Calculated properties

With PBEsol on r2SCAN+rVV10 geometries, we obtain for an unsupported (001) nanosheet comprising 6 cationic layers of orthorhombic Pca21-HfO2 (polar axis c, with 4 H2O taken up on each face and 1 × (H⁺ taken off on the positive face and H⁺ added on the negative face) per 26 Å² cell) (remark: not checked against measurements; rough, as the bare film leaves this phase) a reaction energy per cell of the bare film taking up H2O (negative when exothermic) of -8.600 eV.